When neutral V(Zr) (site 2 of 2) in zirconium carbide (R3m) (simulation box of 28 atoms) is calculated with rev-vdW-DF2, the mean outward NN displacement Δr around the defect is 0.142 Å and the maximum change in position of a host atom is 0.225 Å. When a (110)-oriented Mn2CoPd surface (P4/mmm) (6.2 Å thick film) is calculated with r²SCAN, the magnetic moment per atom is 2.44 μB/atom. We ran PBE+D3 on a sheet of AuBr (P42/ncm) (3 layers) and found that its ionization potential is 5.02 eV. When SbI3Cl3F5 (P1) is calculated with PBE+D3(BJ) (remark: doubtful), the lattice constant a is 6.279 Å, the lattice constant b is 6.343 Å and the c-axis lattice parameter is 8.146 Å. We ran GGA-PBE on a (110)-oriented TiNb2CN2 surface (I4mm) (8.8 Å thick film) and found that its average nearest-neighbor distance is 2.119 Å, its slab thickness between the outermost nuclei is 6.887 Å and its shortest nearest-neighbor distance is 2.021 Å. We ran LDA on a (010)-oriented TiGeO4 surface (Cmmm) (9.6 Å thick film) (remark: doubtful: it includes the strain energy of another functional's geometry) and found that its surface formation energy is 1.44 J/m^2. We ran GGA-PBEsol on In2PAs (P3m1) and found that its average volume per atom is 26.8 A^3/atom. When P(S) in shandite-type Rh3Pb2S2 (1 out of 8) is calculated with GGA-PBEsol, the substitution energy E_sub is 0.46 eV. When tantalum phosphide (P-6m2) (with -1.2% equibiaxial strain applied parallel to (0001)) is calculated with LDA, the mean density of states in a window of roughly ±0.4 eV centred on EF is 0.181 states/eV per atom. We ran GGA-PBEsol on HfZrVTiO8 (Pm) and found that its mass density is 3.777 g/cc, its average nearest-neighbor distance is 1.865 Å, its lattice constant a is 6.167 Å, its lattice constant b is 3.833 Å, its c-axis lattice parameter is 9.240 Å and its β (conventional cell) is 92.10 deg. When MoSeTe (P-3m1) is calculated with HSE06@PBE, the calculated direct band gap is 1.729 eV. We ran LAK on a (100)-oriented In5As2Sb3 surface (I-4m2) (6.9 Å thick film) (remark: doubtful: it includes the strain energy of another functional's geometry) and found that its surface formation energy is 0.50 J/m^2.